First-principles data

Ga<sub>7</sub>As<sub>3</sub>Sb<sub>4</sub> [#8], neutral Sb on the Ga site (Sb<sub>Ga</sub>) (site 4 of 7), pure-element reservoirs, 42-atom supercell | DFT-r2SCAN | defect formation enthalpy ΔH<sub>f</sub> 1.87 eV